Calculated properties

crystal	space group	system	theory	remark	result
silicon (100) (clean p(2×2) buckled-dimer starting surface, added fluorine coverage 13.5 nm⁻²)	-	one impact of a neutral 15 eV Ar atom, incident along the normal, aimed at a point 0.1 Å from the highest atom, which is F, on a line that passes 0.10 Å from F 1.0 Å above the top and 1.01 Å from Si 0.2 Å below the top, slab at 0 K	RPBE on r2SCAN geometries	not checked against measurements; one trajectory, not a mean	ΔE from the pre-impact slab and free projectile to the relaxed slab and everything that left it, at rest 3.64 eV
Ni2Al3	P-3m1	D513 structure, in tension along [10-10], other stresses relaxed	DFT (r2SCAN)	this method missed its lab check	ideal tensile strength σ_ideal at the first Cauchy stress maximum 20.5 GPa; ratio of theoretical strength to Young's modulus (σth/E) 0.086
Cl on O's site in amorphous In-Ga-Zn oxide (In:Ga:Zn = 5:1:6)	-	at an O site originally bonded to Zn at 1.94 Å, Zn at 1.97 Å, Zn at 2.03 Å, In at 2.10 Å	hybrid DFT (HSE06)	a learned potential made the glass; not checked against measurements; one site in one model; includes a lasting rearrangement of the glass	Fermi level, counted upwards from the conduction band minimum, at which the ion takes two electrons and parts into a neutral O vacancy and a distant ion (charge +1) 1.06 eV
a perfect crystal of hcp Ru	-	pulled normal to (10-13) at 0 K with the lateral lattice held and no shear, in its smallest cell, which allows no slip	DFT (r2SCAN)	not checked against measurements	σ_ideal (peak normal tensile stress) 40.7 GPa
amorphous ternary oxide containing indium and gallium in a mole ratio of 3 to 1	-	O atom (bonded to 5 In at 2.23 to 2.56 Å), sample 5, generated by quenching, no defect introduced	DFT (r2SCAN)	such values missed their lab check; a learned potential made the glass	NQCC C_Q for ¹⁷O -1.38 MHz; EFG asymmetry parameter η 0.52
rhombohedral barium titanate	R3m, rhombohedral	vanadium substituting for Ba	DFT (r2SCAN)	this charge state isn't settled	closest vanadium–oxygen distance, charge state +3 1.80 angstrom; off-center distance of the V dopant, charge state +3 1.16 angstrom; closest vanadium–oxygen distance, charge state +2 1.86 angstrom; off-center distance of the V dopant, charge state +2 1.20 angstrom; closest vanadium–oxygen distance, charge state +1 1.97 angstrom; off-center distance of the V dopant, charge state +1 1.07 angstrom
α-Al2O3	R-3c	Hf on Al's site next to Zn on Al's site, charge -1, spin 1/2, about C1 symmetry, nucleus: Al with 6 O at 1.81 to 2.00 Å, 3.27 Å from the atom with the most spin	DD-PBE0 on HSE06 geometries	-	²⁷Al CQ -3.89 MHz; spin density integrated over the atom's Voronoi cell 0.006 electrons
monoclinic zirconia	-	Sc-N pair (Sc_Zr–N_O), charge +1, spin 1/2, on the O site with 3 Zr at a mean 2.09 Å, about C1 symmetry, nucleus: Zr with 6 O at 2.06 to 2.27 Å and 1 N at 2.25 Å, 2.25 Å from the atom with the most spin	hybrid DFT (HSE06)	the isotropic part lacks core polarization	⁹¹Zr dipolar hyperfine term T (A∥ = a_iso + 2T) 0.81 MHz
α-cristobalite SiO2(101) with 4.9 single silanols per nm²	-	O atom (in CHCuO2; bonded to C and Cu; one of 2 alike) of the adsorbed product of the step O-Cu(hfac)* + HCOOH → O-Cu(O2CH)* + Hhfac (earlier: Cu(hfac)2 binds at O-H and loses hfac as Hhfac), coverage 0.61 per nm²	HSE06 ΔSCF on r2SCAN+rVV10 geometries	its lab check passed, but had no case like this; the product may have lower forms	binding energy Eb of the oxygen 1s level with respect to the vacuum level of the surface without adsorbates (calibrated to one measured line) 537.87 eV; O 1s relative binding energy (substrate line set to zero) -0.09 eV
β-Si3N4(0001) functionalized with 6.0 NH2 and 6.0 NH per square nanometer	-	reaction N-SiH(NH2)2* + NH3 → N-Si(NH2)3* + H2 (co-reactant's ligand exchange; following N-H* + SiH2Cl2 → N-SiH2Cl* + HCl and then N-SiH2Cl* + NH3 → N-SiH2(NH2)* + HCl and then N-SiH2(NH2)* + NH3 → N-SiH(NH2)2* + H2; the grafted Si is bonded to one NH of the surface), lateral cell size 1.50 nm²	rev-vdW-DF2//r2SCAN+rVV10	r2SCAN+rVV10 missed its lab check on barriers; a higher saddle may lie on the way	activation energy from the adsorbed state 1.60 eV; transition state energy ETS referenced to the non-interacting reactants 1.25 eV; backward activation energy from the adsorbed product complex 1.80 eV
amorphous ternary oxide containing gallium and zinc in a mole ratio of 2 to 1	-	O atom (bonded to 2 Ga and 1 Zn at 1.83 to 1.97 Å), sample 7, generated by quenching, no defect introduced	DFT (r2SCAN)	such values missed their lab check; a learned potential made the glass	NQCC C_Q for ¹⁷O 5.36 MHz; EFG asymmetry parameter η 0.32
reaction TaHCp2(NH)* + H* → TaCp2(NH)* + H2* on N-terminated ε-TaN(10-11)	-	-	harmonic transition-state theory on r2SCAN+rVV10//rev-vdW-DF2	the same calculation in rev-vdW-DF2 missed its lab check on barriers; the barrier may be far too high, as the path may not begin at the reactant's lowest pose; the path's real top is probably higher; probably too high; only an estimate, as no saddle converged; a reactant or product has no intact minimum	log10 of the forward rate coefficient in s⁻¹ per surface site at 200 °C, for unit coverages of the reactants -5.4; log10 of the forward rate coefficient in s⁻¹ per surface site at 300 °C, for unit coverages of the reactants -1.6; log10 of the forward rate coefficient in s⁻¹ per surface site at 400 °C, for unit coverages of the reactants 1.2
a-InGaZnO4 (cooling rate 270 K/ps)	-	O atom (bonded to 2 Ga and 1 Zn; 3.03 Å from the defect) at interstitial H (charge -1; as a hydroxyl; nearest metals Zn at 2.3 Å, Zn at 2.4 Å, In at 3.0 Å, Ga at 3.0 Å and In at 3.0 Å)	DFT (r2SCAN)	such values missed their lab check; a learned potential made the glass; metals trap two of the electrons, and in HSE06 such forms are almost never as stable as charge +1	NQCC C_Q for ¹⁷O 4.77 MHz; EFG asymmetry parameter η 0.46
vapor-phase ligand metathesis of SnH2Cl2 with SiH4 giving SnH3Cl and SiH3Cl	-	-	ωB97M-V//ωB97X-D3(BJ)	not checked against measurements	activation enthalpy ΔH‡ at 298 K for the singlet pathway from isolated reactants 134.5 kJ mol⁻¹
amorphous ternary oxide containing gallium and zinc in a mole ratio of 1 to 2	-	O atom (bonded to 4 Zn at 1.93 to 2.03 Å), sample 5, generated by quenching, no defect introduced	HSE06 on r2SCAN geometries	such values missed their lab check; a learned potential made the glass	NQCC C_Q for ¹⁷O 1.85 MHz
reaction Mn(CO)4(g) + e⁻ → Mn(CO)3(g) + CO⁺(g) + 2e⁻	-	-	CCSD(T)//ωB97X-D3(BJ)	not checked against measurements; some of this molecule's thresholds have a large triples correction; a ground state's spin is unsure; spin-contaminated	0 K thermochemical limit for the reaction 15.46 eV
HfO2 (amorphous) between the (111) faces of two platinum electrodes	-	Pt atom (bonded to 1 O at 2.00 Å and 9 Pt at 2.61 to 2.99 Å; bonded to the added O; 2.3 Å into the electrode from the electrode's outer plane) at interstitial O (2.9 Å into the electrode from the electrode's outer plane) in a stack	r2SCAN ΔSCF	atoms' shifts narrowly missed their lab check; one small model of the interface; the stack has a lower, rebuilt form; includes a wider rearrangement of the stack	Pt 4f core-level shift relative to the same atom in the defect-free structure 0.57 eV
substitutional B on the Si site with added H near the Si3N4/Si(001) interface	-	d_int = 9.3 Å (in Si, from interface #1)	TASK	one site in one model; one charge is only metastable; the same calculation in HSE06 missed its lab check	trap energy ET − EV for the 0/-1 transition, referenced to the Si valence band 1.13 eV
the reaction Co(CH3CH(CH2)CH3)(tmeda)Cl* + H* → Co(tmeda)Cl* + CH3CH(CH3)CH3* on Al/Co-terminated CoAl(110)	-	tmeda: tetramethylethylenediamine	harmonic transition-state theory on RPBE//rev-vdW-DF2	may include the slab's own magnetism; the program warned about an electronic state; the barrier may be far too high, as the path may not begin at the reactant's lowest pose; the path may not begin at the reactant's pose	log10 kb (s⁻¹ per site, unit coverages) at 300 °C -0.2
gaseous La(NHMe)3	-	name: tris(methylamido)lanthanum	ωB97M-V//ωB97X-D3(BJ)	-	La 6s character of the added electron's orbital in the geometry-optimised anion 41 %; La 5d character of the added electron's orbital in the geometry-optimised anion 16 %; added-electron orbital character not attributable to occupied free-atom shells (geometry-optimized anion) 40 %; root-mean-square radius of the excess electron's orbital at the optimized anion geometry 3.8 angstrom
amorphous ternary oxide containing indium and gallium in a mole ratio of 1 to 2	-	O atom (bonded to 1 In and 2 Ga; 3.47 Å from the defect) at interstitial H (charge -1; as a hydroxyl; nearest metals Ga at 2.4 Å, Ga at 2.6 Å, In at 2.7 Å, Ga at 2.9 Å and In at 2.9 Å)	LAK on r2SCAN geometries	such values missed their lab check; a learned potential made the glass; metals trap two of the electrons, and in HSE06 such forms are almost never as stable as charge +1; includes a lasting rearrangement of the glass	NQCC C_Q for ¹⁷O 5.83 MHz
transition state of the gas-phase protolysis NbCp(CO)4 + HCl → NbCl(CO)4 + CpH	-	on the singlet surface	ωB97X-D3(BJ)	-	Nb···C separation in the bond undergoing cleavage 2.40 angstrom; Mayer bond order for the Nb-C bond being cleaved 1.61; H···Cl separation in the bond undergoing cleavage 1.87 angstrom; Mayer bond order for the H-Cl bond being cleaved 0.32; length of the developing niobium–chlorine bond 3.37 angstrom; MBO(Nb···Cl) for the bond being formed 0.32
cubic titanium nitride	Fm-3m, cubic	osmium impurity atoms dissolved, chemical potentials bounded by the elemental phases or spontaneous vacancy formation, competing compounds not considered	RPBE on r2SCAN geometries	the same calculation in r2SCAN missed its lab check	activation energy for Ti-vacancy-mediated diffusion at equilibrium under Ti-rich conditions, referenced to the most stable site 4.70 eV; equilibrium activation energy for diffusion by the N vacancy mechanism, relative to its most stable site (Ti-rich limit) 3.89 eV; equilibrium activation energy for diffusion by the Ti vacancy mechanism, relative to its most stable site (N-rich limit) 2.94 eV; activation energy for N-vacancy-mediated diffusion at equilibrium under N-rich conditions, referenced to the most stable site 9.18 eV
gaseous Si(NEtMe)(OMe)2	-	name: (ethylmethylamido)dimethoxosilicon	binary-encounter-Bethe (BEB) theory on Hartree-Fock orbitals with an ωB97M-V threshold	this method missed its lab check	maximum total electron-impact ionization cross section 21.2 Å²
bare Co(0001)	-	surface Co atom (bonded to H and 9 Co; level with the adsorbate-free surface's top heavy atom; one of 2 alike) beside the adsorbed product of the step H2O → OH* + H* (H2O dissociates at a bond to H), coverage 1.19 per nm²	r2SCAN+rVV10	the product may have lower forms	Co–H bond length 1.76 angstrom; shortest Co-Co bond distance 2.39 angstrom; upper end of the Co–Co bond-length range 2.52 angstrom
H-loss step SiHN(C(CH3)(NCH3))(CH3)* → SiN(C(CH3)(NCH3))(CH3)* + H* on the mixed Ni/Si-terminated NiSi(010) slab (axes b < a < c)	-	-	RPBE//rev-vdW-DF2	-	energy barrier for the surface reaction from the adsorbed initial state 0.48 eV
the reaction Cu(hfac)* + H* → Cu* + Hhfac* on Al/Cu-terminated θ-CuAl2(101)	-	Hhfac: hexafluoroacetylacetone (enol), hfac: hexafluoroacetylacetonate	optB88-vdW//rev-vdW-DF2	this method puts whole depositions too far uphill	reaction energy relative to isolated adsorbed species, without coadsorbate interactions 0.54 eV
w-aluminum nitride	-	S-Be pair (S_N–Be_Al), charge 0, atom: Be with 3 N at 1.76 to 1.77 Å and 1 S at 2.12 Å, part of the defect	PBEsol ΔSCF on r2SCAN geometries	such values missed their lab check, which had only other elements	Be 1s core-level binding energy shift relative to substitutional Be on the Al site in charge state -1 0.40 eV
zinc-blende SiGe	-	Nb substituting for Si (Nb_Si), ordered alloy, lowest-energy configuration for each charge state	hybrid DFT (HSE06)	not checked against measurements	hydrostatic strain-induced shift in formation energy for charge state q = 0 at ΔV/V = -1.5% 88 meV; hydrostatic strain-induced shift in formation energy for charge state q = 0 at ΔV/V = +1.5% -86 meV; formation energy shift for q = 0 under -2% in-plane biaxial strain on (001), energetically preferred orientation 53 meV; formation energy shift for q = 0 under +2% in-plane biaxial strain on (001), energetically preferred orientation -208 meV; change in defect formation energy at -1% strain under uniaxial stress along [110] for charge state 0, most favorable orientation 13 meV; change in defect formation energy at +1% strain under uniaxial stress along [110] for charge state 0, most favorable orientation -48 meV
a-HfO2/a-In3GaZn2O8 stack	-	In atom (bonded to 5 O at 2.00 to 2.28 Å; 3.6 Å from the defect's centre; 2.9 Å into the amorphous In3GaZn2O8 from the interface) at N on O's site with added H (charge +5; spin moment 1 μB; 1.8 Å into the amorphous In3GaZn2O8 from the interface) in a stack	PBEsol ΔSCF on HSE06 geometries	atoms' shifts narrowly missed their lab check; one small model of the interface; includes a wider rearrangement of the stack; atoms move off their sites	In 3d chemical shift due to initial-state effects, relative to the same atom in the defect-free system 0.98 eV; final-state contribution to the In 3d core-level shift relative to the same atom without the defect -0.08 eV
cubic scandium trialuminide	Pm-3m, cubic	free-standing (111) slab, 0.71 nm thick,, thickness: 3 atomic layers, top-side adsorbate: ordered Cl at 3.5 atoms/nm², temperature: 300 K, transport direction: [10-1]	RPBE on rescaled r2SCAN geometries	not checked against measurements	σ/σ_bulk (same constant τ) 0.221
the aqueous oxidation of the Si-H bond of SiH-H on an edge of a ten-atom cage cut from silicon and capped with H, as on a (100) face (a cluster model of silicon) by H2O2 with NH3	-	3 further explicit waters, etchant at 1 mol/L, its parts already together, multistep oxidation	ωB97M-V/SMD//B3LYP-D4	this method missed its lab check; probably too high, as this functional overestimates saddles with a long O-O bond	overall free-energy barrier ΔG‡ (25 °C, largest climb from the reactants or any earlier minimum) 108.8 kJ mol⁻¹; base-10 logarithm of the per-bond Eyring rate in s⁻¹ at 25 °C and a pre-associated etchant concentration of 1 mol L⁻¹ -6.3